Compound	Space group	System	Method	Remark	ΔHf (EF = E_VBM + Eg/2) [eV]
Ag1 Ba1 F1 Se1	P4/nmm	potassium atom occupying a barium lattice site (K(Ba)), in the growth that favours it most	r²SCAN with HSE06 band edges	-	-0.49
orthorhombic vanadia	Pmmn	lithium interstitial (Liᵢ), in the growth that favours it most	r²SCAN+rVV10 with HSE06 band edges	further charges may be stable	-0.57